Compound	Case	Functional	Remark	Result
a-InGaZnO (In:Ga:Zn = 1:4:1)	Ga atom (bonded to 5 O at 1.87 to 2.10 Å), defect-free, quenched sample 5	r²SCAN	such values missed their lab check; a learned potential made the glass	quadrupole coupling C_Q of ⁷¹Ga 15.5 MHz; field-gradient asymmetry η 0.84
a-Ga-Zn-O (cation ratio Ga:Zn = 5:1)	Ga atom (with a share of the trapped electrons; neighbours O at 1.90, 1.93 and 1.94 Å; nearest metal Ga at 2.63 Å; 1.68 Å from the defect) at an O vacancy (charge 0; the missing O was bonded to 3 Ga; nearest metals Ga at 1.6 Å, Ga at 1.7 Å, Ga at 2.3 Å, Ga at 3.2 Å and Ga at 3.3 Å)	HSE06 on r2SCAN geometries	such values missed their lab check; a learned potential made the glass; includes a lasting rearrangement of the glass	quadrupole coupling C_Q of ⁷¹Ga -16.5 MHz; field-gradient asymmetry η 0.38
amorphous In-Ga oxide (In:Ga = 1:5)	Ga atom (bonded to 4 O; 3.25 Å from the defect) at interstitial H (charge -1; as H on metal; nearest metals Ga at 1.5 Å, Ga at 2.2 Å, Ga at 2.6 Å, Ga at 3.2 Å and Ga at 3.3 Å)	LAK on r2SCAN geometries	such values missed their lab check; a learned potential made the glass; usually not the lowest form at this charge	quadrupole coupling C_Q of ⁷¹Ga 21.8 MHz
amorphous In-Ga oxide (In:Ga = 1:2)	Ga atom (bonded to 4 O; 3.87 Å from the defect) at an O vacancy holding one H (charge +1; as H on metal; the missing O was bonded to 3 Ga; nearest metals Ga at 1.7 Å, Ga at 1.9 Å, Ga at 2.2 Å, In at 3.2 Å and Ga at 3.7 Å)	LAK on r2SCAN geometries	such values missed their lab check; a learned potential made the glass; includes a lasting rearrangement of the glass	quadrupole coupling C_Q of ⁷¹Ga -17.1 MHz